Simulation summary

GGA-PBEsol run on TiTaMo [Imma] finished: N(E) within ~0.4 eV of EF = 0.784 states/eV per atom
GGA-PBEsol run on platinum [#225] (remark: doubtful) finished: N(E) within ~0.4 eV of EF = 1.552 states/eV per atom
MS2 run on ZrScRu6C2 [P4/mmm], 1 + 1 superlattice finished: N(E) within ~0.4 eV of EF = 0.357 states/eV per atom
GGA-PBEsol run on TiNbSi2 [Immm] finished: N(E) within ~0.4 eV of EF = 0.525 states/eV per atom
r2SCAN meta-GGA run on Li₂Al₃Ag₃ [#59], 2 + 2 superlattice finished: N(E) within ~0.4 eV of EF = 0.269 states/eV per atom
GGA-PBEsol run on ordered MnAs₀.₅P₀.₅ [#26], 3 + 3 superlattice finished: N(E) within ~0.4 eV of EF = 0.698 states/eV per atom, spin polarization around the Fermi energy = -33.31 %, largest on-site spin moment = 1.754 Bohr magnetons
DFT-LDA run on face-centered cubic palladium (remark: doubtful) finished: N(E) within ~0.4 eV of EF = 1.606 states/eV per atom
GGA-PBE run on NbMoAs₂ [#11] finished: N(E) within ~0.4 eV of EF = 0.567 states/eV per atom